rev-vdW-DF2 predicts that the decomposition of surface-bound C₂H₅ to surface-bound CH₃CH and hydrogen adatom on Ru(10-11) has a C-H distance in the transition state (breaking bond) of 1.56 Å, a magnitude of the transition state's imaginary frequency (rigid slab) of 797 cm-1, a net Bader charge on the adsorbate in the transition state of -0.33 e and a zero-point correction to the forward barrier of -0.13 eV.